HSE06 run on Zr-doped 2H-WSe₂ monolayer (free-standing) with Zr replacing W and a neighbouring adsorbed H atom (remark: the same atoms are lower as another defect; not checked against measurements) finished: E_b for neutral pair from neutral constituents (energy cost of separating the pair) = 1.60 eV